Crystal & Symmetry & Theory & Result & measured \\
\hline
NbPd5Zn & P4/mmm & r²SCAN & phonon contribution to the basal-plane electrical resistivity at 300 K 6.361 uOhm cm; phonon-induced electrical resistivity in the c direction at 300 K 14.34 uOhm cm; λ$_{ep}$ 0.095; electron mean free path (EMFP) at 300 K 32.41 nm & - \\
IrCo$_3$Si$_4$ & R3, #146 & PBEsol & lowest zone-center optical phonon frequency (negative if imaginary) 148.0 cm^-1 & - \\
CsCaSbBr$_6$ & P312, #149 & LDA & directionally averaged hole effective mass (harmonic mean) 2.640 mₑ; Hill-averaged shear modulus G$_H$ 2.96 GPa; Hill-averaged Young's modulus 7.98 GPa; elastic stiffness c11 25.56 GPa; elastic stiffness c12 18.48 GPa & - \\
Mg2SiTeSe3 & Cm & SevenNet-0 (machine-learned potential) & v$_t$ (polycrystal) 1.656 km/s; elastic Debye temperature θ$_D$ 180.1 K & - \\
CdAlAsSe & R3m, #160 & PBEsol & average volume per atom 25.2 Å³ per atom & - \\
Mg$_4$Mn$_4$Sn$_2$SiGe & Imm2, #44 & r²SCAN & total magnetic moment per atom 1.20 μB per atom & - \\
ZrAl & P4/mmm, #123 & r²SCAN & enthalpy of formation -0.49 eV per atom & ZrAl (Cmcm): formation enthalpy = -85 kJ/mol, or -0.44 eV/atom \\
Nb$_3$Sb & Pm$\bar{3}$n, #223 & HSEsol & calculated bandgap energy 0.00 eV & band gap = 0 eV (A15, a metal, no gap) \\